Calculated properties

Formula; Symmetry; System; Method; Remark; Result
wurtzite GaN; P63mc; F on N's site next to Mn on Ga's site, charge +1, spin 5/2, about Cs symmetry, nucleus: Mn with 3 N at 2.02 to 2.03 Å and 1 F at 2.29 Å, part of the defect and with the most spin; DD-PBE0 on HSE06 geometries; not checked against measurements; ⁵⁵Mn NQCC (eQV_zz/h) 109 MHz
aminated monoclinic HfO2(001), with 3.8 bridging NH2 and 3.8 bridging OH per nm²; -; "O atom (in HO2; bonded to H and O; donating an H bond to O) of reacted O3 (split into HO2 (with H from the slab, on Hf) and H2NO (with NH2 from the slab, with no bond to the surface)), coverage 0.95 per nm²"; r²SCAN ΔSCF on r²SCAN+rVV10 geometries; "its lab check passed, but had no case like this; the surface is metastable, as it has a lower form; other products may be lower; less sure, as electrons probably drifted into a level that the hole pulls down"; "EB(O 1s) (adsorbate-free surface E_vac = 0, calibrated to one experimental line) 537.37 eV; oxygen 1s core-electron binding energy shift (ΔCEBE) from the same level in the substrate 2.66 eV; final-state (screening) contribution to the O 1s binding energy shift from the substrate line 0.86 eV"
quartz (silica); P3₂21; complex formed by a S atom occupying an O lattice site and a Ge atom occupying a Si lattice site, charge +1, spin 1/2, about C1 symmetry, nucleus: O with 2 Si at 1.62 to 1.63 Å, 3.04 Å from the atom with the most spin; PBEsol on HSE06 geometries; -; "a_iso(¹⁷O) -11.9 MHz; axial component of the ¹⁷O hyperfine tensor, (A∥ − A_iso)/2 -6.84 MHz; ¹⁷O CQ -4.88 MHz; net spin within the atom's Voronoi cell 0.045 electrons"
OH-terminated α-Al₂O₃(11̄02) with terminal and bridging OH densities of 4.1 and 4.1 nm⁻², respectively; -; C atom (bonded to 3 H and C) of intact adsorbed EtOH, 0.82 nm⁻² coverage; r²SCAN on r²SCAN+rVV10 geometries; -; "Bader charge on C in the ground state 0.00 e; C Bader charge (core-hole state, incl. hole charge) -1.11 e; extra electrons in the adsorbate's Bader volumes with the core hole relative to the ground state (overestimate of charge transfer) 0.09"